Simulation summary

Langmuir–Hinshelwood step Ir(CH2CHCH2)(CO)3* + O* → Ir(CO)3* + CH2CH(CH2)O* on the (111) surface of Ir precovered with 7.4 O per nm², in-plane cell area 1.61 nm²; RPBE//rev-vdW-DF2 (remark: a ligand is bound by another atom than usual; an adsorbed state may be short-lived; the barrier may be far too high, as the path may not begin at the reactant's lowest pose; a lower path, on which other bonds change too, may exist; the barrier may be too low, as DFT didn't follow the whole path; a lower path may have been missed); activation barrier from reactants adsorbed at infinite separation: 3.04 eV
reaction HfNI* + H* → HfN* + HI* on Hf/N-terminated HfN(100); RPBE//rev-vdW-DF2 (remark: freeing the products takes more than this barrier; the path's real top is probably higher; only an estimate, as no saddle converged; a reactant or product has no intact minimum); activation barrier from reactants adsorbed at infinite separation: 2.72 eV
reaction Mo(N(CH3)2)4* + H* → Mo(N(CH3)2)3* + HN(CH3)2* on Si-terminated tetragonal MoSi2(112); r²SCAN+rVV10//rev-vdW-DF2 (remark: the same calculation in rev-vdW-DF2 missed its lab check; the surface itself rearranges; the barrier may be far too high, as the path may not begin at the reactant's lowest pose; only an estimate, as no saddle converged; further bonds break past the saddle); activation barrier from reactants adsorbed at infinite separation: 1.78 eV
elementary step CH2CHCH2* + O* → CH2CCH2* + OH* on Pt(111); optB88-vdW//rev-vdW-DF2 (remark: the same calculation in rev-vdW-DF2 missed its lab check); activation barrier from reactants adsorbed at infinite separation: 1.65 eV
surface reaction NH3* + O* ⟶ NH2* + OH* over a ZrSi2(021) slab with Si termination, in the c < a < b axis setting; rev-vdW-DF2 (remark: this method missed its lab check); activation barrier from reactants adsorbed at infinite separation: 0.58 eV
elementary step Rh(acac)3* + O* → Rh(acac)2* + CH3C(O)2CHC(CH3)O* (acac = acetylacetonate) on Rh(211), acac: acetylacetonate; r²SCAN+rVV10//rev-vdW-DF2 (remark: the same calculation in rev-vdW-DF2 missed its lab check; only an estimate, as no saddle converged; the slab's lower magnetic state isn't used); activation barrier from reactants adsorbed at infinite separation: 2.19 eV
reaction Ru(C2H5)Cp(CO)2* + O* → Ru(C2H5)(CO)2* + cyclo[CH(O)CHCHCHCH]* on Ru(0001) precovered with 7.5 O per nm², in-plane cell area 1.59 nm²; rev-vdW-DF2 (remark: this method missed its lab check on clean surfaces' barriers; an adsorbed state may be short-lived; the barrier may be far too high, as the path may not begin at the reactant's lowest pose; the barrier may be too low, as DFT didn't follow the whole path; DFT didn't follow the whole path); activation barrier from reactants adsorbed at infinite separation: 3.03 eV
*NH3 + *O → *NH2 + *OH on ScSi(010) (Sc/Si-terminated, cell axes c < a < b); rev-vdW-DF2 (remark: this method missed its lab check; a lower minimum lies just before the saddle); activation barrier from reactants adsorbed at infinite separation: 0.38 eV
the reaction H2* + Br* → HBr* + H* on Mo(321) precovered with 7.2 Br per nm², 1.11 nm² cell; optB88-vdW//rev-vdW-DF2 (remark: the same calculation in rev-vdW-DF2 missed its lab check on clean surfaces' barriers; the barrier may be too high, as the path starts above the reactants' lowest state; the layer rearranges into a higher form than its reference, and a lower one may exist; only an estimate, as no saddle converged); activation barrier from reactants adsorbed at infinite separation: 2.66 eV; E_TS − E(separately adsorbed products): 1.83 eV
surface step AlH(CH3)2F* + RuF4* → Ru(CH3)F4* + AlH(CH3)F* on the Al/Ru-terminated (110) face of RuAl; r²SCAN+rVV10//rev-vdW-DF2 (remark: the same calculation in rev-vdW-DF2 missed its lab check; the energy of spin polarization is rev-vdW-DF2's; only an estimate, as no saddle converged; the slab's lower magnetic state isn't used); activation barrier from reactants adsorbed at infinite separation: 1.13 eV
NiCl2* + Al* -> AlCl* + NiCl* step on the Al-terminated NiAl(100) slab; optB88-vdW//rev-vdW-DF2 (remark: the same calculation in rev-vdW-DF2 missed its lab check; the saddle is only one stage's, and another may be higher; DFT didn't follow the whole path); activation barrier from reactants adsorbed at infinite separation: 0.73 eV
reaction Cu(iPr-amd)* + H* → Cu* + HiPr-amd* on Al/Cu-terminated θ-CuAl2(101), HiPr-amd: N,N'-diisopropylacetamidine, iPr-amd: N,N'-diisopropylacetamidinate; RPBE//rev-vdW-DF2; activation barrier from reactants adsorbed at infinite separation: 1.25 eV
Si3H8* + F* → SiH3SiH2SiH2* + HF* on Si/Ti-terminated C54-type TiSi2(131) (a < b < c setting); rev-vdW-DF2 (remark: this method missed its lab check; only an estimate, as no saddle converged; further bonds break past the saddle); activation barrier from reactants adsorbed at infinite separation: 1.96 eV
reaction H2O* + Cl* → HCl* + OH* on Al-terminated D023-ZrAl3(110); r²SCAN+rVV10//rev-vdW-DF2 (remark: the same calculation in rev-vdW-DF2 missed its lab check); activation barrier from reactants adsorbed at infinite separation: 0.87 eV
reaction CoCl2* + Si* → CoCl* + SiCl* on Co/Si-terminated CoSi(100) precovered with 13.7 Si per nm², in-plane cell area 1.17 nm²; optB88-vdW//rev-vdW-DF2 (remark: the same calculation in rev-vdW-DF2 missed its lab check on clean surfaces' barriers; it may split as it lands; the surface itself rearranges; the barrier may be too high, as the path starts above the reactants' lowest state; a lower path, on which other bonds change too, may exist; the path may rise further; the barrier may be too low, as DFT didn't follow the whole path; only an estimate, as no saddle converged); activation barrier from reactants adsorbed at infinite separation: 1.15 eV
reaction Ni(CH2CHCH2)* + H* → Ni* + CH3CHCH2* on Al-terminated Ni2Al3(10-11); optB88-vdW//rev-vdW-DF2 (remark: the same calculation in rev-vdW-DF2 missed its lab check; the surface itself rearranges; the saddle is only one stage's, and another may be higher; DFT didn't follow the whole path); activation barrier from reactants adsorbed at infinite separation: 1.27 eV
reaction NiCl2* + SiH3* → NiCl* + SiH3Cl* on Ni/Si-terminated NiSi(010) (axes b < a < c); optB88-vdW//rev-vdW-DF2 (remark: the same calculation in rev-vdW-DF2 missed its lab check; a pose with a barely broken bond is lower); activation barrier from reactants adsorbed at infinite separation: 0.42 eV
SiH4* + F* → SiH3* + HF* on Si-terminated Mo5Si3(110); RPBE//rev-vdW-DF2 (remark: only an estimate, as no saddle converged); activation barrier from reactants adsorbed at infinite separation: 1.38 eV
reaction H2* + Cl* → HCl* + H* on Al-terminated Al3Ti(110) precovered with 11.4 Cl per nm², in-plane cell area 1.4 nm²; RPBE//rev-vdW-DF2 (remark: the surface itself rearranges; an adsorbed state may be short-lived; the layer rearranges into a lower form than its reference; the layer has a lower arrangement that the search missed; the barrier may be far too high, as the path may not begin at the reactant's lowest pose; the layer rearranges into a higher form than its reference, and a lower one may exist; may include a further rebuilding of the surface; a lower path, on which other bonds change too, may exist; a lower path may have been missed); activation barrier from reactants adsorbed at infinite separation: 2.82 eV
reaction Hf(N(CH3)2)3(Cp)* + H* → Hf(N(CH3)2)3* + CpH* on Si-terminated HfSi(210) (axes b < c < a); optB88-vdW//rev-vdW-DF2 (remark: the same calculation in rev-vdW-DF2 missed its lab check; the path may rise further; only an estimate, as no saddle converged); activation barrier from reactants adsorbed at infinite separation: 0.54 eV
the reaction TiCp2* + H* → Ti(Cp)* + CpH* on Si-terminated TiSi(210) (axes b < c < a); r²SCAN+rVV10//rev-vdW-DF2 (remark: the same calculation in rev-vdW-DF2 missed its lab check; the surface itself rearranges; the path may rise further; a lower minimum lies just before the saddle; only an estimate, as no saddle converged); activation barrier from reactants adsorbed at infinite separation: 1.65 eV